trigonal Hf₂SnV₂Te₁₀ (space group P3̄m1) by rVV10 => frequency of the lowest Γ-point optical mode (negative values denote imaginary frequencies) 10.74 cm-1
tetragonal Sc₂FeIn₄Sn₂ (space group I4/mmm) by DFT (PBEsol) => elastic constant C33 139.8 GPa, elastic constant C44 4.77 GPa, Hill-averaged Poisson ratio 0.391
tetragonal Pb₃CdSe₄ (space group P4/mmm) by MS-B86bl => calculated electronic band gap 0.00 eV
tetragonal BaMgAg (space group P4/nmm) by r²SCAN+rVV10 => calculated electronic band gap 0.00 eV